{"compound": "polar orthorhombic (Pca21) Hf0.5Zr0.5O2 with Y on 3.12% of the cation sites and F on 1.56% of the anion sites", "system": "stress-free, one quasi-random Zr16Hf15YO63F cell, uniform polarization reversal through the tetragonal structure", "method": "r2SCAN+rVV10", "remark": "not checked against measurements", "switching barrier [meV per formula unit]": 60.4, "energy of the reversed state relative to the start, with the dopants left in place [meV per formula unit]": 4.5, "spontaneous polarization (half the charge switched along c) [μC/cm²]": 51.9}
{"compound": "C₂H₅ adsorbed on the (111) surface of Rh precovered with 2.5 Me-amd per nm²", "system": "1.57 nm² cell, Me-amd: N,N'-dimethylacetamidinate", "method": "r2SCAN+rVV10//rev-vdW-DF2", "remark": "the same calculation in rev-vdW-DF2 missed its lab check on clean surfaces; the slab's lower magnetic state isn't used", "formation energy (against CH4(g) and H2(g)) [eV]": 0.99}
{"compound": "dissociation of adsorbed CCHCHCC to adsorbed CHCHC and C2 on Sc/Si-terminated ScSi(010) (c < a < b setting)", "method": "r2SCAN+rVV10//rev-vdW-DF2", "remark": "the same calculation in rev-vdW-DF2 missed its lab check", "activation barrier from the adsorbed reactant [eV]": 0.96}
{"compound": "thermal ALD of Ni on Ni(111) using nickelocene followed by H₂O₂", "system": "doses: 10 Pa for 2 s then 100 Pa for 10 s, with 5 s purges", "method": "a mean-field microkinetic model on r2SCAN+rVV10//rev-vdW-DF2 (worse than guessing on published processes)", "remark": "this model missed its lab check; the model has no sink for the precursor's carbon, so any that stays limits growth", "lowest temperature of the ALD window (scanned from 50 to 400 °C) [°C]": 275}
{"compound": "cubic ordered Ga₀.₇₅Al₀.₂₅P", "space_group": "P-43m, No. 215", "system": "Pt replacing Al (Pt_Al), ordered alloy", "method": "HSE06 hybrid DFT", "remark": "spin-orbit coupling matters here, and is left out; less sure for a partly filled d or f shell; a charge may not be stable", "transition level above valence band (-2/-3) [eV]": 2.21, "transition level below conduction band (-2/-3) [eV]": 0.08}
{"compound": "amorphous Ga-Zn-O with Ga:Zn = 5:1", "system": "O atom (bonded to 3 Ga at 1.86 to 1.99 Å), sample 6, generated by quenching, no defect introduced", "method": "r2SCAN with semicore states", "remark": "such values missed their lab check; a learned potential made the glass", "quadrupole coupling C_Q of ¹⁷O [MHz]": 6.19}
{"compound": "anatase TiO₂", "system": "Cr replacing Ti (Cr_Ti), charge -1, spin 3/2, about D2d symmetry, nucleus: Ti with 6 O at 1.90 to 2.01 Å, 3.01 Å from the atom with the most spin, mean of 4 alike", "method": "HSE06 hybrid DFT", "remark": "hardly checked against measurements for such a metal", "isotropic ⁴⁷Ti hyperfine coupling a [MHz]": -1.07, "axial ⁴⁷Ti hyperfine coupling b (A∥ = a + 2b) [MHz]": -0.18}
{"compound": "reaction Ni(CH2CHCH2)(Cp)* → Ni(CH2CHCH)(Cp)* + H* on Ni/Si-terminated NiSi(010) (axes b < a < c)", "method": "harmonic transition-state theory on optB88-vdW//rev-vdW-DF2", "remark": "the same calculation in rev-vdW-DF2 missed its lab check on barriers; an adsorbate's ring lies on the surface, and has nearly left its metal", "log10 of the backward rate constant in s⁻¹ (300 °C, per site at unit coverages)": 1.8}
{"compound": "amorphous SiO₂ with an OH coverage of 4.1 nm⁻²", "system": "etch step (*O)3SiF + HF(g) → (*O)2SiF2 + *OH (HF breaking the Si-O back bond), initial Si site coordination: 1 F at 1.58 Å + 3 O at 1.60/1.61/1.63 Å, A_cell = 1.45 nm²", "method": "transition-state theory on ωB97M-V//r2SCAN+rVV10 with a CCSD(T) cluster correction", "remark": "r2SCAN+rVV10 missed its lab check on barriers; one patch of a glass that a learned potential made; one site of one small amorphous model; the reference surface relaxed to a lower form; the surface is metastable, as it has a lower form", "log10 of the rate constant of crossing the barrier in s⁻¹ (from the adsorbed state, 25 °C)": -11.6, "log10 of the rate constant of crossing the barrier in s⁻¹ (from the adsorbed state, 250 °C)": -1.1, "log10 of the rate constant of crossing the barrier in s⁻¹ (from the adsorbed state, 600 °C)": 4.4}
{"compound": "hydroxylated m-HfO₂(-111) with 2.3 terminal OH, 2.3 bridging OH and 2.3 H₂O per nm²", "system": "C atom (bonded to H, N and C; one of 2 alike) of intact adsorbed pyridine, adsorbate coverage of 0.76 per nm²", "method": "r2SCAN ΔSCF on r2SCAN+rVV10 geometries", "remark": "its lab check passed, but had no case like this", "core-level C 1s binding energy (from the vacuum level of the adsorbate-free surface, calibrated to one measured line) [eV]": 291.06}
{"compound": "GaN(10-10) slab with a single H adsorbed on every top-layer N and a single NH₂ on every top-layer Ga", "system": "band of the wag of NH2 bonded to Ga (2 modes per cell) at the reacting site before the step N-H* + SiMe3(NMe2) → N-SiMe3* + HNMe2, in-plane cell area of 1.0 nm²", "method": "r2SCAN+rVV10", "harmonic wavenumber of the band's lowest mode [cm-1]": 694, "harmonic wavenumber of the band's highest mode [cm-1]": 702}
{"compound": "amorphous In-Ga-O with In:Ga = 1:1", "system": "O atom (bonded to 3 In at 2.04 to 2.14 Å), sample 5, generated by quenching, no defect introduced", "method": "LAK on r2SCAN geometries", "remark": "such values missed their lab check; a learned potential made the glass", "quadrupole coupling C_Q of ¹⁷O [MHz]": 6.09}